Bi3SbTe6 (space group R-3m, rhombohedral)
functional: PET-OMat-S+D3(BJ) (machine-learned potential)
cell volume per atom: 33.4 Å3/atom

LaBr2, sheet, +4% biaxial strain in its plane
functional: r2SCAN+D3(BJ)
electronic density of states near the Fermi level (within about 0.2 eV): 1.565 states/eV per atom